DFT results

Q: What does r2SCAN+rVV10 give for In₅GaAs₂P₂Sb₂ in C2?
A: The energy of mixing from In5GaP4Sb2 and In5GaAs4Sb2 in the C222 structure is 0.105 meV/atom.